First-principles data

Task: estimate the DFT (PBE) result for neutral P(As) in AsGaInP (Pmm2, no. 25) (pure-element reservoirs, 32-atom supercell) (remark: doubtful: it includes the strain energy of another functional's geometry).
Answer: ΔEf -0.15 eV